{"formula": "B2CS", "sg": "P3m1, trigonal", "xc": "rev-vdW-DF2", "lowest zone-centre optic mode frequency (negative when imaginary) [cm⁻¹]": 212.6}
{"formula": "SSeZr", "case": "freestanding sheet", "xc": "SevenNet-l3i5+D3(BJ) (machine-learned potential)", "lowest zone-centre optic mode frequency (negative when imaginary) [cm⁻¹]": 123.5}
{"formula": "TiSiO4 (titanium orthosilicate)", "sg": "Cmmm, orthorhombic", "case": "+2% biaxial strain in the (001) plane, other dimensions held", "xc": "MACE-MPA-0+D3(BJ) (machine-learned potential)", "lowest zone-centre optic mode frequency (negative when imaginary) [cm⁻¹]": 163.5}
{"formula": "LaRbS2", "sg": "R-3m, rhombohedral", "xc": "WC", "lowest zone-centre optic mode frequency (negative when imaginary) [cm⁻¹]": 71.63}
{"formula": "KBiO2", "sg": "R-3m", "xc": "MACE-MPA-0 (machine-learned potential)", "lowest zone-centre optic mode frequency (negative when imaginary) [cm⁻¹]": -74.93}
{"formula": "CoTi", "sg": "Pm-3m, cubic", "case": "-4.5% biaxial strain in the (001) plane", "xc": "MEAM (force field)", "lowest zone-centre optic mode frequency (negative when imaginary) [cm⁻¹]": 262.0}
{"formula": "δ-AuSn", "sg": "P63/mmc", "case": "+2% uniaxial strain along [11-20], other dimensions held", "xc": "PBEsol", "lowest zone-centre optic mode frequency (negative when imaginary) [cm⁻¹]": 49.14}
{"formula": "GeSi3", "sg": "P-4m2, tetragonal", "xc": "PET-MAD-S 1.6 (machine-learned potential)", "lowest zone-centre optic mode frequency (negative when imaginary) [cm⁻¹]": 138.8}